formula	space group	case	theory	remark	result
OsAl	Pm-3m	free-standing wire, 1.17 nm across and running along [100],, periodic Al12Os12 cell of 24 atoms, current parallel to the wire, at 300 K	PBEsol + non-self-consistent spin-orbit coupling on rescaled r2SCAN geometries	not checked against measurements; functionals differ widely on its moments; run without spin, though it may be magnetic	conductance in the ballistic limit 9.82 G₀; area-specific ballistic conductance G_bal/A 0.707 ×10¹⁵ S/m²; ballistic conductance per unit area normalised by its bulk value 0.583; bulk-normalized conductivity (CRTA, same τ as bulk) 0.382
Si dangling bond (backed by three Si) with added S near the interface of SiO2 on Si0.75Ge0.25(001) strained to Si	-	depth in Si0.75Ge0.25 = 0.8 Å, relative to interface 2	HSE	one site in one model; the site was built around H, so may be tight; a lower structure may be missing; the passivant also bonds to other atoms; the defect moves or rebonds away from this site; a nearby site is lower; not checked against measurements	passivation reaction energy (negative if exothermic) exchanging atoms with orthorhombic S8 (Fermi level at mid-gap of Si0.75Ge0.25) -0.94 eV; passivation reaction energy (negative if exothermic) from H2S, releasing H2 (Fermi level at mid-gap of Si0.75Ge0.25) -0.51 eV
zinc-blende GaAs	F-43m	Mg on Ga's site next to interstitial Li, charge 0, C2v symmetry, local vibrational mode: the 3rd highest of 6	PBEsol at r2SCAN's lattice	-	harmonic wavenumber for a supercell of 64 lattice sites with single-k-point sampling 372 cm⁻¹
Os2Al3	I4/mmm	free-standing 0.47 nm diameter [100] nanowire, 4 atoms per repeat, as Al2Os2	r²SCAN	the relaxation wasn't fully converged; magnetic here, unlike the bulk, perhaps spuriously	maximum atomic magnetic moment 0.72 μB; lowest signed atom-resolved magnetic moment (positive along the largest moment) -0.02 μB; sum of local magnetic moments per 4-atom cell 1.40 μB
Ta (elemental tantalum)	Im-3m	Fe replacing Ta at the peak of the γ-surface path for a 1/2[1-11] displacement on (110)	r²SCAN	-	Q_Bader(Fe), site nearest the fault plane -0.70 e; nearest-neighbour distance of Fe at the site closest to the fault plane 2.667 Å; Bader charge of Fe far from the fault -0.72 e; shortest bond length of Fe in the bulk-like region away from the fault 2.779 Å; relaxation volume at a bulk-like site far from the fault plane -6.9 Å3
C11b WSi2 with Mo substituted on W sites at the (114)[1-10] symmetric tilt grain boundary	-	W substitutional site, 1.1 Å off the boundary plane, 1 solute/0.82 nm²	r²SCAN	not checked against measurements	segregation energy relative to a substitutional site in bulk WSi2 (negative = favorable segregation) -0.05 eV
bare AlN(10-10)	-	reaction MeOH → OMe* + H* (dissociative adsorption), 0.93 nm² cell	HSE06-D3(BJ)//r2SCAN+rVV10	r2SCAN+rVV10 missed its lab check on barriers	ΔE‡ (from the adsorbed state) 0.08 eV; TS energy vs. separated reactants -1.53 eV; reverse activation barrier E_a(rev) 1.58 eV
near-interface trivalent silicon (two Si back bonds, one O back bond), Al2O3 on Si(001)	-	0.6 Å into the Si from interface 2, the lower (001) face of Si against Al2O3, total charge 0, reaction: Si-F + H2O → Si-OH + HF	HISS + transition-state theory with a kT/h prefactor	one path at one site in one model; an end point may not be fully relaxed; not checked against measurements	log10(k_f/s⁻¹) with zero-point energy correction at 125 °C -12.7; log10(k_f/s⁻¹) with zero-point energy correction at 400 °C -2.0
a-InGaZnO4 at a low density of 5.53 g/cm³	-	In atom (bonded to 6 O; 3.98 Å from the defect) at interstitial H (charge +1; as a hydroxyl; nearest metals Ga at 2.3 Å, Zn at 2.3 Å, Zn at 2.7 Å, Ga at 2.8 Å and In at 3.0 Å)	r²SCAN	such values missed their lab check, which had only other elements; a learned potential made the glass	¹¹⁵In quadrupolar coupling constant C_Q 113 MHz; η (EFG) 0.72
the gas-phase abstraction Mo(PhEt)2 + CH3 → Mo(cyclo[C(CH2CH2)CHCHCHCHCH])(PhEt) + CH4	-	PhEt: ethylbenzene	ωB97X-D3(BJ)	-	Hirshfeld charge q(Mo) in the first product 0.24 e; C-H distance (new bond, second product) 1.10 Å; Mayer bond order of the second product's new carbon–hydrogen bond 1.00; q(C) (Hirshfeld, second product) -0.17 e
TaI dissociation (TaI* → Ta* + I*) on TaSi2(10-12), Si terminated, at an Si precoverage of 15.7 per nm²	-	periodic surface cell of 1.53 square nanometres	optB88-vdW//rev-vdW-DF2	the same calculation in rev-vdW-DF2 missed its lab check on clean surfaces' barriers; the surface itself rearranges; the layer rearranges into a lower form than its reference; counts from the reactant's rearranged layer; the top may be too high, as its layer is in a higher form than the reactant's; the layer is metastable	intrinsic activation energy of the surface step, from the adsorbed reactant 0.95 eV
perovskite KNbO3	-	(110) film at +2% biaxial strain, space group Cm, pseudocubic axes a ≤ b	DFT-LDA	not checked against measurements; functionals give different space groups; the cell is polar, so this may be a frozen ferroelectric's response; one mode may be slightly unstable	ionic polarization calculated from formal charges 24.9 μC/cm2